β-Si3N4, Zn interstitial (Zn_i), neutral, 1e20 defects/cm³, averaged over directions by r2SCAN + T-matrix and Boltzmann transport (remark: this method missed its lab check; this method makes the pure crystal's conductivity far too high; rough, as an atom is too loosely held to be harmonic) -> lattice thermal conductivity (T = 300 K, boundary mean free path Λb = 20 nm) 20.1 W/mK, lattice thermal conductivity (T = 300 K, boundary mean free path Λb = 100 nm) 43.6 W/mK, lattice thermal conductivity (T = 300 K, boundary mean free path Λb = 1000 nm) 79.4 W/mK
β-Ga2O3, O-site S (S_O), threefold (two octahedral Ga neighbors) O site, charge +2, S relaxed off the site, no free-carrier scattering, averaged over directions by r2SCAN + T-matrix and Boltzmann transport (remark: this method missed its lab check on dopants that give free carriers; the defect's scattering is probably a little low) -> κph (T = 300 K, n_def = 1 × 10¹⁷ cm⁻³) 18.7 W/mK, κL at 300 K with 1 × 10¹⁸ defects/cm³ 18.7 W/mK, lattice thermal conductivity (LTC) with 1 × 10^19 defects/cm^3 at T = 300 K 18.1 W/mK, phononic thermal conductivity at 300 K with 1 × 10²⁰ defects per cubic centimeter 14.7 W/mK, κL at 300 K with 1 × 10²¹ defects/cm³ 7.86 W/mK